rev-vdW-DF2 predicts that Al_5 on Si(111):CH$_{3}$, one CH$_{3}$ per outermost Si atom (without surface reaction) (remark: the same calculation in r2SCAN+rVV10 missed its lab check; may include a change of the surface itself) has an energy of the heaped or upright form less the flat-lying form of -0.03 eV.